Simulation summary

YBi2O3Cl3 (space group C2/m) | r2SCAN+D4 (remark: without LO-TO splitting) | highest zone-center phonon: 546 cm-1